DFT results

| crystal | symmetry | functional | result |
|---|---|---|---|
| NiPdS4 | C2/c | r²SCAN+rVV10 | average self-force constant of Ni 177 N/m; average self-force constant of Pd 212 N/m; average self-force constant of S 183 N/m |
| Ba2BiFeS5 | Pnma | r²SCAN+rVV10 | average self-force constant of Ba 64 N/m; average self-force constant of Bi 115 N/m; average self-force constant of Fe 204 N/m; average self-force constant of S 97 N/m |
| FeCo2B | Pnma | r2SCAN meta-GGA | average self-force constant of Fe 165 N/m; average self-force constant of Co 201 N/m; average self-force constant of B 172 N/m |
| Sr2Fe3O3S2 | Pbam | r2SCAN meta-GGA | average self-force constant of Sr 101 N/m; average self-force constant of Fe 127 N/m; average self-force constant of O 142 N/m; average self-force constant of S 94 N/m |
| Cu3Au-type MnZn3 | - | r2SCAN meta-GGA | average self-force constant of Mn 116 N/m; average self-force constant of Zn 88 N/m |
| alpha-trizinc divanadate | - | r2SCAN meta-GGA | average self-force constant of Zn 134 N/m; average self-force constant of V 743 N/m; average self-force constant of O 229 N/m |
| laurite (ruthenium(IV) sulfide) | - | r2SCAN meta-GGA | average self-force constant of Ru 323 N/m; average self-force constant of S 239 N/m |
| Gd4Ga2O9 | P21/c | r2SCAN meta-GGA | average self-force constant of Gd 208 N/m; average self-force constant of Ga 392 N/m; average self-force constant of O 192 N/m |